VMo$_{3}$S$_{7}$Se (space group #8), uniaxially strained by -3% along [001]
functional: rVV10
DOS within ~0.4 eV of E$_{F}$: 0.356 states/eV per atom
strain energy per atom: 9.700 meV per atom
uniaxial stress (+ tensile, − compressive): -5.592 GPa

NbGaF$_{3}$ (space group #221)
functional: DFT-HSE06
remark: doubtful: a missing or small moment may come from starting with too little spin, or none
DOS within ~0.4 eV of E$_{F}$: 0.953 states/eV per atom